Simulation summary

The reaction B-O + NH3 → B-NH2 + H-O of one molecule with one B-O bond in amorphous Si30B8O72 (borosilicate glass, 4 B : 15 Si) (scission of one 1.37 Å bond chosen for its low-energy product, with 3 O around the attacked boron and 2 B subtending 130° at the leaving oxygen) was studied in PBE0-D3(BJ) on r²SCAN+rVV10 geometries (remark: barely checked against measurements; the glass is a bond-switching model; probably about 0.2 eV too low, to judge by coupled cluster on molecules), where its TS energy (relative to the isolated molecule and bare glass) equals 0.37 eV and its barrier height from the molecule's lowest-energy configuration adjacent to the bond equals 1.42 eV.

Within B3LYP-D4/C-PCM, the first intermediate in the aqueous cleavage of the Si-O bond of Si(OH)2F-OH by HF with H3O⁺ (3 further explicit waters, etchant at 1 mol/L, its parts already together, associative path; at this point: adduct) is found to have a distance between the central Si and the leaving O of 1.697 Å.

Within PBEsol, B20 PtAl (P213) (r2SCAN structure) is found to have a ρ₀λ figure of merit in the constant-mean-free-path approximation of 36.3 ×10⁻¹⁶ Ω m².

The reaction Cl* + H* → HCl(g) (recombinative desorption) at neighbouring atoms of two dimers in one row (Ge-Cl and Ge-H) on P-substituted, otherwise H-terminated Ge(001)-2×1 (a single P, paired with the first atom in its dimer) (H-free P, 2.56 nm² cell) was studied in rev-vdW-DF2//r²SCAN+rVV10 (remark: r2SCAN+rVV10 missed its lab check on barriers; no saddle was found), where its Ea equals 1.82 eV.